Simulation summary

Within r2SCAN, MoSeTe [P6̄m2] ((0001) biaxial strain, ε_∥ = -2.4%) is found to have a calculated widest gap near the Fermi level of 0.518 eV and a calculated gap between filled and empty levels of 0.518 eV.

Experiment gives ZnS (P63mc) a band gap of 3.84 eV (6H). Within HSE06@PBE, 6H-zinc monosulfide is found to have a calculated band gap of 3.60 eV.

Within PBEsol, ordered BaTe₀.₂₅Se₀.₇₅ [Pm3̄m] is found to have a density of 5.102 g/cm³, a mean distance to the nearest neighbour of 3.338 Å, a lattice constant a of 6.675 Å, a mean distance from Te to its 6 nearest neighbours of 3.338 Å and a mean distance from Se to its 6 nearest neighbours of 3.338 Å.

Within PBEsol+D3, Zn₃SeTe₂ [P3m1] is found to have a bulk modulus of 55 GPa.

A Ga-on-Al substitution (next to 9 Al and 5 Ru) in Ru₂Al₃ [I4/mmm] (Ga doping level: 6.67%) was studied in PBE, where its lattice constant a equals 3.102 Å, its lattice constant c equals 14.35 Å, its mean distance from the doped site to its 14 nearest neighbours equals 2.794 Å and its change in volume per atom equals 0.131 %.

An Al-on-Pb substitution (4-fold site) in lead hafnium oxide (PbHfO₃) [Pbam] (1 of 8 replaced) was studied in SevenNet-l3i5 (machine-learned potential), where its substitution energy equals -1.49 eV.

ordered InAs₀.₇₅P₀.₂₅ [P4̄3m] was studied in PBE, where its volume equals 28.8 Å³ per atom.

Within PBEsol, a neutral O vacancy (next to 1 Ti) in Ba3ZrTi2O9 [Cmm2] (30-atom cell) (remark: doubtful: the moment doesn't fit the electron count, so bands are partly filled on this k-mesh) is found to have a net spin moment of the cell of 1.29 μB and a largest spin moment on one atom of 0.215 μB.

The (112̄0) surface plane of CoNiSi₄ [R3̄m] (film thickness 3.8 Å) was studied in rev-vdW-DF2, where its density of states within about 0.2 eV of the Fermi level equals 0.498 states/eV per atom.

Within PBEsol, the (100) surface plane of ordered Cd₀.₈Hg₀.₂Te [I4̄] (film thickness 15.4 Å) is found to have an electron affinity of 4.38 eV.

Na₃Li₂ReO₆ [C2] was studied in PBEsol, where its electron effective mass equals 1.74 electron masses.

Within PBEsol, Mo₂CoAl [F4̄3m] is found to have a density of states within about 0.4 eV of the Fermi level of 0.885 states/eV per atom.

A slab model of the (001) surface of titanium disilicide (TiSi₂) (thickness ≈ 8 Å, Hf substituted for the outermost Ti) was studied in PBEsol, where its mean distance to the nearest neighbour equals 2.565 Å, its height between the outermost atoms equals 6.735 Å and its distance from a replaced site to the nearest atom of the rest of the film equals 2.684 Å.

The (111) surface plane of caesium hexachlorogermanate (Cs₂GeCl₆) [Fm3̄m] (film thickness 11.8 Å) was studied in PW91, where its calculated smallest direct gap equals 2.368 eV.

A neutral Mo vacancy in HfZrWMo3 [R3m] (24-atom cell, from the pure elements) was studied in PBEsol, where its formation energy equals 3.64 eV.

Experimentally, undoped Mg2SiO4 (forsterite, Pnma) has a band gap of 8.8 eV. Within HSE06, a neutral Mg-on-Si antisite in Mg2SiO4 [Fd-3m] (56-atom cell) is found to have a calculated widest gap near the Fermi level of 6.252 eV, a calculated gap between filled and empty levels of 0.000 eV, a net spin moment of the cell of 2 μB and a largest spin moment on one atom of 0.276 μB.

A N-on-O substitution (site 2 of 6) in ordered Hf₀.₇₅Zr₀.₂₅O₂ [Pmm2] (N doping level: 12.5%) was studied in vdW-DF (remark: doubtful: the moment doesn't fit the electron count, so bands are partly filled on this k-mesh), where its net spin moment of the cell equals 0.644 μB and its largest spin moment on one atom equals 0.404 μB.

Within PBEsol, the (112̄0) surface plane of 3R-calcium disilicide [R3̄m] (film thickness 9.5 Å) is found to have a density of states within about 0.2 eV of the Fermi level of 0.492 states/eV per atom.

In experiments on undoped GaF3 (R-3c), the band gap is 9.8 eV. A neutral F interstitial in GaF3 [R-3c] (32-atom cell) was studied in HSE06@PBE (remark: doubtful), where its calculated widest gap near the Fermi level equals 4.544 eV.

Within PBE0@PBE, a slab model of the (100) surface of barium hydride chloride (BaHCl) (thickness ≈ 9 Å, Sr substituted for the outermost Ba) is found to have a calculated smallest direct gap of 5.979 eV.

Within HSE03, a two-dimensional (2D) nanosheet of ordered In₀.₅Ga₀.₅Te is found to have a calculated band gap of 2.01 eV.

Within PET-OMAD-S (machine-learned potential), Bi substituting for Ge in GeSi5 [P-3m1] (1 in 6) is found to have a substitution energy of 1.57 eV.

Within PBE+rVV10L, the (010) surface plane of GST225 (Ge₂Sb₂Te₅) [Cm] (film thickness 6.0 Å) is found to have an ionization energy of 4.32 eV.

The (001) surface of CuAuSn [I4/mmm] (6.4 Å film) was studied in r2SCAN (remark: doubtful: it includes the strain energy of another functional's geometry), where its surface energy equals 0.69 J/m².